Simulation summary

- AlGaSe2 (space group P-6m2, hexagonal): vdW-DF2 B_0 25 GPa
- MgGa2S2Te2 (space group C2): PBEsol B_0 35 GPa
- CsClF (space group I4/mmm): SG4 B_0 17 GPa
- MoNbCN (space group R3m, rhombohedral): PBEsol B_0 302 GPa
- InGa2Zr (space group P4/mmm, tetragonal): PBEsol B_0 97 GPa
- Cu3Ag2 (space group R-3m, rhombohedral): EAM (force field) B_0 112 GPa
- Sn3S4Se2 (space group Cm): PET-OMAD-S+D3(BJ) (machine-learned potential) B_0 43 GPa
- ZnMgSeTe (space group R3m, rhombohedral): PET-OMAD-S (machine-learned potential) B_0 47 GPa
- BiScLi2Te4 (space group P2/m, monoclinic): PET-MAD-S 1.6 (machine-learned potential) B_0 32 GPa
- Mo2W3Nb4 (space group P-3m1, trigonal): MACE-MPA-0 (machine-learned potential) B_0 276 GPa
- Au3K2Cs (space group P4/mmm, tetragonal): PET-OMat-S (machine-learned potential) B_0 13 GPa
- D022 Ni3Mo (space group I4/mmm, tetragonal): PBEsol B_0 260 GPa
- NbVW (space group P-3m1): PBEsol B_0 229 GPa
- Al5Ni (space group C2/m, monoclinic): PBEsol B_0 107 GPa
- CuTa4 (space group Fmmm, orthorhombic): PET-OMAD-S (machine-learned potential) B_0 177 GPa
- Mg2SrP2O8 (space group P-3, trigonal): PET-MAD-S 1.6 (machine-learned potential) B_0 81 GPa